{"formula": "gas-phase reaction Ti(OEt)4 + H2 → TiH(OEt)3 + EtOH", "xc": "transition-state theory on ωB97M(2)//PBE0-D3(BJ)", "remark": "not checked against measurements; the saddle lies below the separated products", "log10 of the rate per molecule in s⁻¹ at a co-reactant partial pressure of 100 Pa and 200 °C": -12.2, "log10 of the rate per molecule in s⁻¹ at a co-reactant partial pressure of 100 Pa and 300 °C": -9.5, "log10 of the rate per molecule in s⁻¹ at a co-reactant partial pressure of 100 Pa and 400 °C": -7.5}
{"formula": "(-111)-oriented monoclinic HfO2 after surface hydroxylation (2.3 × 10¹⁴ terminal and 2.3 × 10¹⁴ bridging OH groups/cm²)", "case": "C atom (in C4H13HfN2; bonded to 3 H and N; one of 4 alike) of the adsorbed product of the step O-Hf(NMe2)3* → O-HfH(NMe2)2* + MeN=CH2 (earlier: Hf(NMe2)4 binds at O-H and loses NMe2 as HNMe2), adsorption density 0.76 nm⁻²", "xc": "r2SCAN ΔSCF on r2SCAN+rVV10 geometries", "remark": "its lab check passed, but had no case like this; the product may have lower forms", "C 1s core-electron binding energy (CEBE) from the adsorbate-free substrate's vacuum level on a scale anchored to one measured line [eV]": 290.65}